- YPt5Si (P4/mmm), (112) face: r²SCAN electron work function 4.81 eV
- Ta5Hg (C2/m), (001) face: r²SCAN electron work function 4.90 eV
- ZrPdAu2 (Pmmn), (201) face: r²SCAN electron work function 4.52 eV
- HfZr2C2 (C2/c), (11-1) face: r²SCAN electron work function 3.37 eV
- Zr2Cd3 (R-3m), (01-18) face: GGA-PBEsol electron work function 4.14 eV
- FeIrAl2 (I4/mmm), (301) surface: r²SCAN electron work function 4.56 eV
- A15 Zr3Au (Pm-3n), (211) surface: r²SCAN electron work function 3.62 eV
- Mn2FeRh4Sb (P4/mmm), (001) face: r²SCAN electron work function 4.25 eV